Computed values

The Sr_Hf–V_O complex in monoclinic HfO2 (charge -1, spin 1/2, on the O site with 3 Hf at a mean 2.08 Å, about C1 symmetry, nucleus: O with 4 Hf at 2.15 to 2.29 Å, 2.15 Å from the atom with the most spin) was studied in DFT-HSE06, where its oxygen-17 hyperfine interaction tensor eigenvalue closest to zero equals -21.6 MHz, its oxygen-17 hyperfine interaction tensor eigenvalue with the middle absolute value equals -21.7 MHz, its largest-magnitude principal value of the ¹⁷O hyperfine tensor equals -28.4 MHz and its core contribution to the ¹⁷O Fermi contact term equals 1.40 MHz.